Calculated properties

| Compound | System | Method | Remark | log10(equilibrium coverage) of the molecularly adsorbed species at 250 °C, as a fraction of sites and with reactions neglected |
|---|---|---|---|---|
| methylated amorphous SiO2 with 2.8 × 10¹⁴ Si-CH3/cm² and 1.4 × 10¹⁴ OH/cm² (SiOCH model) | tricarbonyl(trimethylenemethane)ruthenium adsorbed on a full inhibitor layer of butyltrihydroxysilane (bound by Si(nBu)(OH)3 → SiC4H11O3* + H*; 2.8 per nm²), 1.45 nm² surface unit cell, gas-phase pressure of 10 Pa | transition-state theory on ωB97M-V//r2SCAN+rVV10 | not checked against measurements; one patch of a glass that a learned potential made; the slab may have a lower form; with estimated vibrations | -8.0 |